Computed values

* freestanding (111)-oriented cubic fluorite CeO$_{2}$ (Fm-3m) film 6 cation layers thick, p(1×2), clean surfaces, 2 substitutional Gd at Ce sites with 1 O vacancy per 102 Å² cell, dopants in the middle of the film: r²SCAN+rVV10 (remark: not checked against measurements) mean effective coordination number (ECoN) of Gd 6.9, mean gadolinium bond length ⟨d⟩ 2.328 Å, average Bader effective charge of Gd 2.10 e, d$_{min}$(Gd–Gd) 4.08 Å, shortest Gd–V_O distance 2.50 Å, bond-vector change averaged over bonds far from the dopants 0.02 Å